orthorhombic antimony selenide, interstitial Ti | G0W0@r2SCAN + r2SCAN+rVV10 relaxation energies (remark: a lower state may be missing; less sure for a partly filled d or f shell; not converged with the cell's size; not checked against measurements) | ε(-1/0) − Ev 1.12 eV
gaseous CH2FCH=CH2, name: 3-fluoropropene | binary-encounter-Bethe (BEB) theory on G0W0 levels//ωB97X-D3(BJ) (remark: this method missed its lab check) | peak electron-impact total ionization cross section (TICS) 8.64 Å²
surface-hydroxylated m-ZrO₂(1̄11) (4.5 OH_br/nm²), Hf atom (in C4H12HfN2; bonded to 2 N, and to 4 O of the surface) of the adsorbed product of the step O-H* + O-Hf(NMe2)3* → (O)2Hf(NMe2)2* + HNMe2 (earlier: Hf(NMe2)4 binds at O-H and loses NMe2 as HNMe2), coverage 0.75 per nm² | PBEsol ΔSCF on r2SCAN+rVV10 geometries (remark: its lab check passed, but had no case like this; its calibration, in a metal, may not carry over; the product may have lower forms; less sure for a transition metal in a compound) | Hf 4f7/2 core ionization energy (relative to the vacuum level of the surface with no adsorbate, calibrated using one experimental peak) 19.67 eV
amorphous hydrogenated silicon carbonitride (a-SiCN:H) containing 21 at.% hydrogen (Si₄₆N₃₂C₂₆H₂₈ model), one CH4 molecule, at one cell's bottleneck, in a ring of 10 Si, 6 C and 4 N atoms, centred 1.82 Å from the nearest atom of the undisturbed glass, closest contact H to H 1.73 Å | PBE0-D3(BJ) on r2SCAN+rVV10 geometries (remark: not checked against measurements; the glass is a bond-switching model; for the intact gas, which may also react with the glass) | energy barrier for permeation from the gas phase to the highest saddle point on the most favourable path through the glass 0.83 eV
HZO in Pc, W on the Hf site adjacent to interstitial O, polar orthorhombic phase, Hf and Zr in alternate (001) planes, charge -1, spin 1/2, about C1 symmetry, nucleus: Hf with 7 O at 2.07 to 2.26 Å, 3.6 Å from the atom with the most spin | HSE06 | net spin within the atom's Voronoi cell 0.005 electrons | d-orbital spin population in the atom's PAW sphere 0.006 electrons
beta-Si3N4 in P63/m, Ge on Si's site next to Mg on Si's site, charge -1, spin 1/2, about Cs symmetry, nucleus: N with 1 Si at 1.73 Å, 1 Ge at 1.82 Å and 1 Mg at 2.00 Å, with the most spin | r2SCAN on HSE06 geometries (remark: in a test radical the isotropic part was over 25% off the all-electron value) | isotropic hyperfine parameter A_iso of ¹⁴N 46.1 MHz | dipolar hyperfine coupling T of ¹⁴N (A∥ = A_iso + 2T) 35.4 MHz
cubic zinc-blende GaN with 8.33% of the cations substituted by Be and 8.33% by Zr, stress-free, one quasi-random Ga40Be4Zr4N48 cell | r2SCAN+rVV10 | effective coordination number of N 3.9 | average bond length lav of N 1.942 Å
adsorbate-free Cu(100) surface, ordered monolayer of the alcohol C18H38O (R-OH → RO* + ½ H2, R = octadecyl), 3.94 molecules per nm², 1 per cell | rev-vdW-DF2 (remark: this kind of calculation missed its lab check; such changes were mostly too negative) | coating-induced work function change -0.68 eV
ZrSSe stacked AbC BaC on a PtSe₂ layer, its S side down and Se side up (S-Zr-Se), sites lettered from the bottom, anions in capitals, strained to a common lattice | LDA (remark: not checked against measurements) | relative stacking energy (AbC AcB set to zero) -22.56 meV per unit cell | vertical distance between the nearest atomic planes of adjacent layers 2.859 Å | electrostatic potential difference (vacuum above minus vacuum below) -57.5 mV | wavenumber of the rigid-layer shear mode 15.3 1/cm | ω_LBM (rigid layers) 34.2 1/cm
orthorhombic ZnMgO₂ in Pmc2₁, interstitial K, an ordered alloy | r²SCAN | Bader charge of the K atom in charge state +1 0.73 e
m-HfO₂(010) with TiN(001) top and bottom electrodes and 7.5 additional O atoms per nm², added O atom (bonded to 5 Ti at 2.09 to 2.23 Å; 2.4 Å into the electrode from the electrode's outer plane) at interstitial O (2.4 Å into the electrode from the electrode's outer plane) in a stack | r2SCAN ΔSCF (remark: atoms' shifts narrowly missed their lab check; one small model of the interface; includes a wider rearrangement of the stack) | O 1s BE (vs. EF, calibrated to one measured line) 530.87 eV
α-quartz silica in P3₂21, As on the Si site adjacent to Ga on the Si site, charge +1, spin 1/2, about C1 symmetry, nucleus: Si with 4 O at 1.59 to 1.70 Å, 1.7 Å from the atom with the most spin | HSE06 (remark: HSE06, which gave the structure, may spread the hole too far; the isotropic part lacks core polarization) | ²⁹Si A-tensor principal component of least magnitude 29.0 MHz | middle principal silicon-29 HFC value by magnitude 30.4 MHz | largest-magnitude principal component of A(²⁹Si) 31.7 MHz
ZrO₂:Sn (Pca2₁, Sn on 6.25% of cation sites), (111) film at +2% biaxial strain, one quasi-random Zr30Sn2O64 cell, uniform polarization reversal with the polar and spacer layers swapping roles | r2SCAN+rVV10 (remark: another path to the same state is lower) | volume per cation site at the transition state 36.13 Å³ | calculated band gap Eg (at the transition state) 4.69 eV
amorphous In-Ga-O with In:Ga = 1:2, O atom (bonded to 3 In and 1 Ga; 2.60 Å from the defect) at an O vacancy holding one H (charge -1; as H on metal; the missing O was bonded to 1 In and 2 Ga; nearest metals Ga at 1.8 Å, In at 2.1 Å, Ga at 2.4 Å, In at 3.0 Å and Ga at 3.6 Å) | r²SCAN (remark: such values missed their lab check; a learned potential made the glass; it may ionize in a larger cell; metals trap two of the electrons, and in HSE06 such forms are almost never as stable as charge +1) | ¹⁷O NMR quadrupolar coupling parameter C_Q 2.88 MHz | EFG asymmetry parameter η 0.19
bare GaN(10-10), O atom (bonded to N, and to Ga of the surface) of intact adsorbed N2O, coverage 1.01 per nm² | r2SCAN on r2SCAN+rVV10 geometries | ground-state partial charge on O from Bader analysis -0.74 e | final-state Bader charge of O, including the core-hole charge -0.44 e | gain in QTAIM electron population of the adsorbate due to the core hole (exaggerates the charge transfer) 0.42
C on Ga's site with added H near the interface of Al2O3 on GaN(0001), 3.3 Å into the GaN from interface 1, the Ga face, (0001), of GaN against Al2O3 | HSE06 (remark: one site in one model; the passivant doesn't stay bonded at the defect) | net magnetic moment (spin only) in charge state +4 0.00 μB
cristobalite-like germanium diselenide in I4̄2d, Er on the Ge site | r2SCAN+rVV10 | closest erbium–selenium distance, charge state +1 2.68 Å | distance of the Er atom from the lattice site, charge +1 1.92 Å | closest erbium–selenium distance, charge state -1 2.68 Å | distance of the Er atom from the lattice site, charge -1 0.02 Å
intermediate of the gas-phase ligand exchange Hf(N(CH3)2)3Cp + AlH3 → HfH(N(CH3)2)2Cp + AlH2(N(CH3)2), singlet, with both the old and the new bonds | ωB97X-D3(BJ) | molar entropy at 298 K and 1 bar referenced to the isolated reactants -190.9 J/(mol K) | length of the additional Hf-Al bond between the two reactants 3.03 Å | Mayer bond order of the extra hafnium–aluminum bond connecting the two reactant fragments 0.21 | overall charge on the first reactant's atoms by Hirshfeld (stockholder) partitioning 0.17 e
fluorinated (111)-oriented slab of bixbyite In₂O₃ with 3.4 × 10¹⁴ fluorine atoms per cm², ligand transfer F* + SiHCl(CH3)2 → Cl* + SiHF(CH3)2, which hands Cl to a top In atom (originally bonded to 3 O and 3 F), 1.78 nm² cell | transition-state theory on ωB97M-V//r2SCAN+rVV10 (remark: r2SCAN+rVV10 missed its lab check on barriers; the reagent may bind far more strongly at the surface's O) | log10 of the kinetic constant in s⁻¹ for the adsorbed molecule passing over the barrier at 150 °C 2.6 | log10 of the kinetic constant in s⁻¹ for the adsorbed molecule passing over the barrier at 250 °C 4.4 | log10 of the kinetic constant in s⁻¹ for the adsorbed molecule passing over the barrier at 350 °C 5.6
TS2 (Si–O hydrolysis by H2O, SiO₂ model cluster Si(OH)₂F-OSiH₃, aqueous phase), 1 further explicit water, in pure water, associative path; at this point: 2 H transfers | ωB97M-V/SMD//B3LYP-D4 | bond order (Wiberg) of the Si–O linkage to the departing fragment 0.52 | IAO-derived charge of the silicon center 1.92 e | IAO charge on the leaving O -1.02 e
amorphous Ga-Zn-O with Ga:Zn = 2:1, O atom (of those within 4 Å) whose 1s level changes most at an O vacancy (charge +2) | r2SCAN with half a core hole (remark: such values missed their lab check; a learned potential made the glass; some sites include a lasting rearrangement of the glass) | 1σ spread in the O K-edge centroid shift across 34 sites 0.32 eV | ⟨ΔE_centroid⟩ (O K-edge XAS, same atom with defect minus without, mean over the 14 sites bonded to 2 Ga and 1 Zn) -0.06 eV | ⟨ΔE_centroid⟩ (O K-edge XAS, same atom with defect minus without, mean over the 3 sites bonded to 2 Ga and 2 Zn) -0.08 eV | average defect-induced shift in the spectral centroid of the O K edge, same atom with and without the defect, for the 9 absorbing sites bonded to 3 Ga -0.27 eV | ⟨ΔE_centroid⟩ (O K-edge XAS, same atom with defect minus without, mean over the 3 sites bonded to 3 Ga and 1 Zn) -0.05 eV | ⟨ΔE_centroid⟩ (O K-edge XAS, same atom with defect minus without, mean over the 3 sites bonded to 1 Ga and 3 Zn) -0.51 eV
wurtzite BeO in P63mc, interstitial W, in the lowest form on its migration path | r²SCAN (remark: a rival form or path lies close; not checked against measurements) | trace of the relaxation volume tensor for q = +2, EF at the VBM 22.6 Å³ | trace of the relaxation volume tensor for q = +2, EF at the CBM 38.4 Å³
In(C₂H₅)Cl₂ + Zn(C₂H₅)₂ → In(C₂H₅)₂Cl + Zn(C₂H₅)Cl (gas-phase ligand exchange) | collision theory for hard spheres 5 Å across (remark: not checked against measurements; no saddle was found, and the real rate may be far lower) | log10 rate constant (upper bound, cm3 molecule-1 s-1, 100 °C, high-P limit) -9.6 | log10 rate constant (upper bound, cm3 molecule-1 s-1, 200 °C, high-P limit) -9.6 | log10 rate constant (upper bound, cm3 molecule-1 s-1, 300 °C, high-P limit) -9.5 | log10 rate constant (upper bound, cm3 molecule-1 s-1, 400 °C, high-P limit) -9.5
wurtzite aluminum nitride in P6₃mc, B on the Al site adjacent to a vacant N site, net spin 1 μB at charge 0 and 0 μB at charge -1 | DD-r2SCAN (remark: a lower electronic state was found; one vibration describes it poorly; such barriers missed their lab check, and real ones can be far lower) | classical barrier for electron capture at charge state 0 (configuration-coordinate diagram) 0.02 eV | ΔEb for e⁻ capture (Marcus), initial charge state 0 0.01 eV | Marcus hole-capture barrier, q = -1 1.99 eV
fluorine substituting for oxygen in amorphous gallium zinc oxide with Ga:Zn = 1:5, at an O site originally bonded to Ga at 1.87 Å, Zn at 2.02 Å, Zn at 2.03 Å, Zn at 2.12 Å | HSE06 (relaxed in HSE06) (remark: a learned potential made the glass; not checked against measurements; one site in one model; includes a lasting rearrangement of the glass) | energy change on filling the oxygen vacancy from ½F₂ (charge 0 before and +1 after, Fermi level at the conduction band edge, negative if favourable) -4.94 eV | energy change on filling the oxygen vacancy from ½F₂ (charge +2 before and +1 after, Fermi level at the conduction band edge, negative if favourable) -5.05 eV
clean m-HfO₂(001), surface Hf atom (bonded to 4 O, and to 2 O of the adsorbate; 0.9 Å below the adsorbate-free surface's top heavy atom) beside intact adsorbed RuO4, coverage 0.95 per nm² | HSE06 ΔSCF on r2SCAN+rVV10 geometries (remark: its lab check passed, but had no case like this; the surface is metastable, as it has a lower form; a bond of the surface opens; less sure for a transition metal in a compound) | Hf 4f7/2 BE shift from the substrate signal -0.05 eV
amorphous phase of In-Ga-Zn-O with 5:1:3 cation stoichiometry, O atom (of those within 4 Å) whose 1s level changes most at an O vacancy (charge 0) | r2SCAN ΔSCF (remark: not checked against measurements; a learned potential made the glass; some sites may ionize in a larger cell; some sites aren't minima in HSE06) | O 1s XPS binding-energy shift from the element's mean in the defect-free film (21-site average) -0.15 eV | lowest of 21 site-resolved oxygen 1s binding-energy shifts, with the oxygen mean in the defect-free film taken as zero -1.00 eV | shift in O 1s core-electron binding energy (ΔCEBE) from the O average of the film without defects, maximum of 21 sites 0.57 eV | O 1s ΔBE spread (1σ over 21 sites) 0.36 eV | O 1s XPS binding energy shift from the oxygen average of the defect-free film, mean of the 6 sites coordinated to 2 In and 1 Ga -0.12 eV | O 1s XPS binding energy shift from the oxygen average of the defect-free film, mean of the 5 sites coordinated to 3 In and 1 Zn -0.33 eV
interstitial O atom just below the stepped (211) surface of rhodium, the most weakly bound atom of an adsorbed layer of 9.9 O atoms/nm² (7 per cell), with the others left on the surface, most stable site 2.15 to 4.3 Å deep | BEEF-vdW on rescaled rev-vdW-DF2 geometries (remark: the same calculation in rev-vdW-DF2 missed its lab check on pure metals) | energy relative to the adsorbed state O* 1.83 eV
hexagonal ruthenium in P6₃/mmc, interstitial O paired with Ta substituting for Ru, 96-site supercell, 3.13 Å apart, sharing 2 host neighbours, O beside 4 Ru | r²SCAN | change in relaxation volume upon pair formation -0.1 Å³ | maximum host-atom displacement 0.38 Å | Ta Bader charge 1.34 e | minimum Ta-Ru distance 2.64 Å | offset Δr(Ta) from the lattice site 0.03 Å | O Bader charge -0.96 e
amorphous Ga2O3, O atom (bonded to 3 Ga; 3.84 Å from the defect) at interstitial H (charge +1; as a hydroxyl; nearest metals Ga at 2.4 Å, Ga at 2.4 Å, Ga at 2.8 Å, Ga at 3.0 Å and Ga at 3.3 Å) | HSE06 on r2SCAN geometries (remark: such values missed their lab check; a learned potential made the glass) | ¹⁷O NMR quadrupolar coupling parameter C_Q 5.79 MHz
a shorted capacitor of tetragonal (P4mm) BaTiO3 (001) on SrO-ended SrRuO3(001) and under SrO-ended SrMoO3(001), 17 cation planes thick, ending in TiO2, cubic perovskite SrRuO3 and cubic perovskite SrMoO3 strained to fit the film, abrupt single-domain model, polarized away from the top interface, reached by spontaneous reversal from the opposite polarity, at the interface that the polarization points toward | r2SCAN+rVV10 (remark: not checked against measurements) | interfacial separation (outermost film cations to first electrode plane) 1.88 Å | buckling Δz of the first electrode plane 0.12 Å | areal Bader charge density of the nearer half of the electrode 0.53 e/nm² | average Bader charge of the film's outermost O atoms -1.32 e | maximum protrusion of film oxygen beyond the film's outermost cations -0.09 Å
dissociative electron capture by gaseous Fe(C₄H₆)(CO) to form the Fe(C₄H₆)⁻ anion and neutral CO, ligand: butadiene | CCSD(T)//ωB97X-D3(BJ) (remark: not checked against measurements; some of this molecule's thresholds have a large triples correction; a ground state's spin is unsure) | thermodynamic threshold energy at 0 K 1.27 eV